When the aqueous cleavage of the Si-C bond of Si(OH)2-CH2 in the ring Si(OH)2CH2(SiH2CH2)2 (a cluster model of SiC or SiCO) by F⁻ (3 further explicit waters, etchant at 1 mol/L, associative path) is calculated with PBE0-D3(BJ)/SMD//B3LYP-D4 (remark: this method missed its lab check), the ΔG of the reactant complex vs. separated reactants (25 °C) is 20.9 kJ/mol, the free energy of the Si–F bond-forming transition state TS1 relative to the isolated reactants at 25 °C is 75.1 kJ/mol, the relative Gibbs energy of the intermediate adduct (25 °C, separated reactants taken as zero) is 65.3 kJ/mol, the Gibbs energy at 25 °C of the second transition state, where the Si–C bond is cleaved and hydrogen is transferred, referenced to infinitely separated reactants is 147.4 kJ/mol and the product-complex free energy at 25 °C, referenced to the free reactants is -46.2 kJ/mol.
We ran r2SCAN-D4/SMD//B3LYP-D4 on Ge-Si bond breaking by F⁻(aq) in SiGe modeled as a Ge(SiH3)(OH)2-SiH3 cluster (1 further explicit water, etchant at 1 mol/L, associative path) (remark: this method missed its lab check; with so few waters the separated reactants lie too high, so the etchant seems too reactive) and found that its ΔG of the reactant complex vs. separated reactants (25 °C) is -12.7 kJ/mol, its free energy of the Ge–F bond-forming transition state TS1 relative to the isolated reactants at 25 °C is 4.3 kJ/mol, its ΔG for forming the first intermediate, an adduct, from the separate reactants at 25 °C is -7.4 kJ/mol, its Gibbs free energy of TS2 (Ge–Si bond cleavage) relative to the separated reactants at 25 °C is 75.2 kJ/mol, its Gibbs free energy change at 25 °C from the separated reactants to the second intermediate, with the bond broken and a new group bonded to the central atom is 71.4 kJ/mol and its relative Gibbs energy of the third transition state (hydrogen transfer, 25 °C, separated reactants = 0) is 70.8 kJ/mol.
When Si–Ge bond cleavage in Si(GeH3)(OH)2-GeH3 (a cluster model of SiGe) by HF2⁻ in aqueous solution (with 3 extra explicit water molecules and 1 M etchant, via an associative route) is calculated with PBE0-D3(BJ)/SMD//B3LYP-D4 (remark: this method missed its lab check), the ΔG of the reactant complex vs. separated reactants (25 °C) is 12.3 kJ/mol, the free energy of the Si–F bond-forming transition state TS1 relative to the isolated reactants at 25 °C is 56.3 kJ/mol, the ΔG for forming the first intermediate, an adduct, from the separate reactants at 25 °C is 37.3 kJ/mol, the Gibbs free energy of TS2 (Si–Ge bond cleavage) relative to the separated reactants at 25 °C is 41.0 kJ/mol, the Gibbs free energy change at 25 °C from the separated reactants to the second intermediate, with the bond broken and a new group bonded to the central atom is 20.1 kJ/mol and the relative Gibbs energy of the third transition state (hydrogen transfer, 25 °C, separated reactants = 0) is 32.9 kJ/mol.
When aqueous Si-N scission with H3PO4 as the etching species (Si(NH2)3-N(CH3)SiH3 cluster for SiCN) (with 3 extra explicit water molecules and 1 M etchant, via an associative route) is calculated with r2SCAN-D4/SMD//B3LYP-D4 (remark: this method missed its lab check), the ΔG of the reactant complex vs. separated reactants (25 °C) is -23.6 kJ/mol, the free energy of TS1 (Si–O formation with H transfer) relative to the isolated reactants at 25 °C is 3.4 kJ/mol, the ΔG for forming the first intermediate, an adduct, from the separate reactants at 25 °C is -75.3 kJ/mol, the ΔG(TS2, 2 H transfers) vs. separated reactants at 25 °C is -40.2 kJ/mol, the ΔG of the second intermediate vs. separated reactants (adduct, 25 °C) is -46.2 kJ/mol and the Gibbs free energy change at 25 °C from the separated reactants to the third transition state (2 H transfers) is -46.3 kJ/mol.